MoO(PO4) (P4/n) was studied in r²SCAN+U, where its volumetric mass density equals 4.18 g cm⁻³ and its formation energy with respect to competing phases equals -22 meV atom⁻¹. In the lab, MoO(PO4) (P4/n) shows a density of 4.06 g/cm³ (single crystal, directly measured density).

Mn5Fe (Cmmm) was studied in r2SCAN meta-GGA, where its volumetric mass density equals 6.74 g cm⁻³, its formation energy with respect to competing phases equals 38 meV atom⁻¹, its energy of cohesion equals 3.43 eV atom⁻¹ and its electronic DOS g(E_F) equals 0.50 per eV per atom.

Within r²SCAN+rVV10, galena (PbS) (Fm-3m) is found to have a volumetric mass density of 7.58 g cm⁻³ and an energy of cohesion of 3.76 eV atom⁻¹. Experimentally, it has a density of 7.5 g/cm³ (cubic) and a cohesive energy of 574.2 kJ/mol (298 K).

LiBa2ScO4 (P4/mmm) was studied in r²SCAN+U, where its volumetric mass density equals 4.77 g cm⁻³.

MnPt4Cu3 (R-3m) was studied in r2SCAN meta-GGA, where its volumetric mass density equals 15.26 g cm⁻³, its formation energy with respect to competing phases equals 50 meV atom⁻¹, its energy of cohesion equals 4.99 eV atom⁻¹ and its electronic DOS g(E_F) equals 0.46 per eV per atom.

Within r²SCAN+rVV10, In4Se3S2 (P21/m) is found to have a volumetric mass density of 5.30 g cm⁻³, a formation energy with respect to competing phases of 58 meV atom⁻¹ and an energy of cohesion of 3.40 eV atom⁻¹.

Within r2SCAN meta-GGA, Ti2InN (P63/mmc) is found to have a volumetric mass density of 6.52 g cm⁻³, a formation energy with respect to competing phases of -52 meV atom⁻¹, an energy of cohesion of 5.35 eV atom⁻¹ and an electronic DOS g(E_F) of 0.54 per eV per atom. Measurements on it find a density of 6.54 g/cm³ (hexagonal, X-ray density).

Hf4C3Sb (P63/mmc) was studied in r2SCAN meta-GGA, where its volumetric mass density equals 12.21 g cm⁻³, its formation energy with respect to competing phases equals 5 meV atom⁻¹, its energy of cohesion equals 7.36 eV atom⁻¹ and its electronic DOS g(E_F) equals 0.22 per eV per atom.

Ta24Al16SiN8 (R3) (without spin polarization) was studied in r2SCAN meta-GGA, where its volumetric mass density equals 11.43 g cm⁻³, its energy of cohesion equals 6.55 eV atom⁻¹ and its electronic DOS g(E_F) equals 0.336 per eV per atom.

Within r2SCAN meta-GGA, Mg4Rh3Zn (I4/mmm) is found to have a volumetric mass density of 6.49 g cm⁻³, a formation energy with respect to competing phases of 14 meV atom⁻¹, an energy of cohesion of 3.53 eV atom⁻¹ and an electronic DOS g(E_F) of 0.26 per eV per atom.

Sc5In2Bi2 (Cmce) was studied in r2SCAN meta-GGA, where its volumetric mass density equals 6.47 g cm⁻³, its formation energy with respect to competing phases equals -9 meV atom⁻¹, its energy of cohesion equals 3.95 eV atom⁻¹ and its electronic DOS g(E_F) equals 0.53 per eV per atom.

Zr2CoCuGe2 (P21/m) was studied in r2SCAN meta-GGA, where its volumetric mass density equals 7.85 g cm⁻³, its formation energy with respect to competing phases equals 2 meV atom⁻¹, its energy of cohesion equals 5.29 eV atom⁻¹ and its electronic DOS g(E_F) equals 0.38 per eV per atom.

Within r²SCANh, In17Al18BiP36 (Pm) is found to have a volumetric mass density of 3.77 g cm⁻³ and a formation energy with respect to competing phases of 37 meV atom⁻¹.

Within r²SCANh, Ag8Zn4MnSc3F28 (Pm) is found to have a volumetric mass density of 5.07 g cm⁻³ and a formation energy with respect to competing phases of 11 meV atom⁻¹.

Within r2SCAN meta-GGA, TaPt8 (I4/mmm) is found to have a volumetric mass density of 20.85 g cm⁻³, a formation energy with respect to competing phases of -52 meV atom⁻¹, an energy of cohesion of 6.38 eV atom⁻¹ and an electronic DOS g(E_F) of 0.86 per eV per atom.

NpCuGe (P63/mmc) was studied in r2SCAN meta-GGA, where its volumetric mass density equals 10.32 g cm⁻³, its formation energy with respect to competing phases equals -59 meV atom⁻¹, its energy of cohesion equals 4.59 eV atom⁻¹ and its electronic DOS g(E_F) equals 0.28 per eV per atom.

Within r2SCAN meta-GGA, GdHg2Sn (Fm-3m) is found to have a volumetric mass density of 11.36 g cm⁻³, a formation energy with respect to competing phases of 112 meV atom⁻¹, an energy of cohesion of 2.38 eV atom⁻¹ and an electronic DOS g(E_F) of 0.49 per eV per atom.

LaCoSb2 (P4/nmm) was studied in r2SCAN meta-GGA, where its volumetric mass density equals 7.39 g cm⁻³, its formation energy with respect to competing phases equals 85 meV atom⁻¹, its energy of cohesion equals 4.17 eV atom⁻¹ and its electronic DOS g(E_F) equals 0.42 per eV per atom.

Within r²SCAN+rVV10, Ni2MnTe3 (P21/m) is found to have a volumetric mass density of 6.98 g cm⁻³, a formation energy with respect to competing phases of 49 meV atom⁻¹, an energy of cohesion of 3.75 eV atom⁻¹ and an electronic DOS g(E_F) of 0.62 per eV per atom.

SrZn2Sb2 (P-3m1) was studied in r2SCAN meta-GGA, where its volumetric mass density equals 5.64 g cm⁻³, its formation energy with respect to competing phases equals -41 meV atom⁻¹, its energy of cohesion equals 2.57 eV atom⁻¹ and its electronic DOS g(E_F) equals 0.01 per eV per atom.

VSn2 (Fddd) was studied in DFT (PBEsol), where its volumetric mass density equals 8.13 g cm⁻³, its formation energy with respect to competing phases equals -57 meV atom⁻¹ and its electronic DOS g(E_F) equals 0.71 per eV per atom.

HfSb2 (hafnium diantimonide) (C2/m) was studied in r2SCAN meta-GGA, where its volumetric mass density equals 9.33 g cm⁻³, its formation energy with respect to competing phases equals 46 meV atom⁻¹, its energy of cohesion equals 4.24 eV atom⁻¹ and its electronic DOS g(E_F) equals 0.58 per eV per atom.

Sr2SnO4 (strontium orthostannate) (Pbam) was studied in r²SCAN+rVV10, where its volumetric mass density equals 5.80 g cm⁻³, its formation energy with respect to competing phases equals 36 meV atom⁻¹ and its energy of cohesion equals 5.36 eV atom⁻¹.

Bi3In4S10 (P-1) was studied in r²SCAN+rVV10, where its volumetric mass density equals 5.98 g cm⁻³, its formation energy with respect to competing phases equals -1 meV atom⁻¹ and its energy of cohesion equals 3.52 eV atom⁻¹.